Simulation summary

Task: estimate the r2SCAN+U and HSE06 result for K2MnV2O7 (P-42_1m).
Answer: largest longitudinal e 0.04 C/m², largest longitudinal d 0.7 pC/N, largest shear d 5.6 pC/N, size of hydrostatic d 0.0 pC/N, largest longitudinal g 12.4 mV m/N and largest thickness coupling k2 0.1 %

Q: What does DFT (r2SCAN) give for RhSbS (Pca21) (at 600 K)?
A: The lattice thermal conductivity is 8.9 W/(m K), the isotopically pure lattice thermal conductivity is 9.0 W/(m K), the lattice thermal conductivity in 100 nm grains is 5.3 W/(m K), the lattice thermal diffusivity is 4.1 mm²/s, the isochoric heat capacity is 2.17 MJ/(m³ K) and the heat capacity weighted anharmonic linewidth percent of frequency is 0.76.

Task: estimate the DFT (r2SCAN) result for Mg2SnGeP4 (I-4).
Answer: band gap's slope at 300 K (by thermal expansion) 0.00 meV/K, band gap's zero point shift (by thermal expansion) 1 meV and band gap's shift at 300 K (by thermal expansion) 2 meV

Q: What does DFT (r2SCAN) give for Sr2InTaO6 (P2_1/c)?
A: The rms displacement along one axis at 0 K (Sr) is 0.041 Å, the rms displacement along one axis at 0 K (In) is 0.031 Å, the rms displacement along one axis at 0 K (Ta) is 0.026 Å and the rms displacement along one axis at 0 K (O) is 0.059 Å.

Task: estimate the r2SCAN+rVV10 result for lead(II) zirconate (PbZrO3) (R-3) (remark: without LO-TO splitting).
Answer: highest zone-center phonon frequency 650 cm-1

Task: estimate the r2SCAN+rVV10 result for BaGd2S4 (Pnma) (at 300 kelvin).
Answer: median speed (heat carriers along the best direction) 1.8 km/s and median lifetime (heat carriers along the best direction) 11 ps

Task: estimate the r2SCAN+U result for cobalt monogermanide (CoGe) (Pnma) (remark: without LO-TO splitting).
Answer: highest zone-center phonon frequency 283 cm-1

Q: What does r2SCAN+rVV10 give for BaCaMnTe3 (Pnma) (at 300 kelvin)?
A: The lattice thermal conductivity within one 100 nm grain (a) is 0.66 W/(m K), the lattice thermal conductivity within one 100 nm grain (b) is 0.92 W/(m K) and the lattice thermal conductivity within one 100 nm grain (c) is 0.61 W/(m K).